DFT results

With optB88-vdW, we obtain for a (110) slab of HfTiSi4 in F222, No. 22 (film thickness 6.3 Å) (remark: doubtful: it includes the strain energy of another functional's geometry) a surface energy of 2.26 J m-2.

Calculations on a (100) slab of FeNiB2 in Pmn21, No. 31 (film thickness 9.2 Å) with DFT (PBE) (remark: doubtful: it includes the strain energy of another functional's geometry) yield a surface energy of 2.99 J m-2.

Calculations on a (010) slab of In3PAsSb in Cm, No. 8 (film thickness 8.9 Å) with MACE-MPA-0 (machine-learned potential) yield a surface energy of 0.43 J m-2.

Calculations on a (11-20) slab of Al2PAs in R3m, No. 160 (film thickness 9.9 Å) with rSCAN (remark: doubtful: it includes the strain energy of another functional's geometry) yield a surface energy of 0.92 J m-2.

Calculations on the (100) surface of SiC in C2/m (19.9 Å film) with DFT (PBEsol) yield a surface energy of 1.49 J m-2. Experiment gives SiC (phase not stated) a mean surface energy of 2.8 J/m² (ceramic).

With DFT (LDA), we obtain for the (11-20) surface of NiAs-type CrTe in P63/mmc (6.1 Å film) (remark: doubtful: it includes the strain energy of another functional's geometry) a surface energy of 0.86 J m-2.

Calculations on the (110) surface of MgLiBi in F-43m (4.6 Å film) with DFT (PBE) (remark: doubtful: the cells may differ in a second way, such as a distortion that only some of them made, so their differences needn't come from the stated change) yield a surface energy of 0.17 J m-2.

Calculations on the (010) surface of W3Mo2 in Fmmm (4.4 Å film) with EAM (force field) yield a surface energy of 2.40 J m-2.

Calculations on a (311) slab of vanadium (V) in Im-3m, No. 229 (film thickness 5.9 Å) with MEAM (force field) yield a surface energy of 2.67 J m-2. Experimentally, V (bcc, Im-3m) has a mean surface energy of 2.5 J/m².

Calculations on the (001) surface of W2Mo5 in C2/m (10.3 Å film) with MACE-MPA-0 (machine-learned potential) yield a surface energy of 3.37 J m-2.

Calculations on a (001) slab of ullmannite-type PdSbS (film thickness 9.4 Å) with DFT (PBE) yield a surface energy of 0.42 J m-2.

With DFT (LDA), we obtain for a (010) slab of C2GeSi5 in Cm, No. 8 (film thickness 14.2 Å) (remark: doubtful: it includes the strain energy of another functional's geometry) a surface energy of 1.07 J m-2.